First-principles data

compound  symmetry  system  functional  remark  ΔE_f relative to the most stable F site (Cu-rich limit set by E_f = 0 for a native defect) [eV]  ΔE_f relative to the most stable F site (Al-rich limit set by E_f = 0 for a native defect) [eV]  ΔE_f relative to the most stable F site (midpoint chemical potentials) [eV]
CuAl  C2/m  interstitial F, having pushed one Cu off its site, cell with β = 125°  r²SCAN  not checked against measurements; a lower pair with a displaced host atom isn't counted  0.05  0.51  0.28